DFT results

We ran PBEsol on 2H-gallium(III) antimonide (uniaxial strain ∥ [11-20]: -1.2%) and found that its strain energy is 1.124 meV atom⁻¹ and its σ_uniaxial (tensile > 0) is -1.021 GPa.

We ran PET-OMat-S+D3(BJ) (machine-learned potential) on Hg7S5Se2 (R3m, No. 160) and found that its lowest Γ-point phonon frequency excluding acoustic modes (imaginary reported as negative) is 14.96 1/cm.

We ran r2SCAN on ZrSiC2 (P3m1, No. 156) (-1.6% equibiaxial strain in (0001)) and found that its CBM effective mass is 0.72 m_0.

We ran PBE on TiSiC2 (R3m) (-0.8% uniaxial strain along [0001]) and found that its CBM effective mass is 0.78 m_0.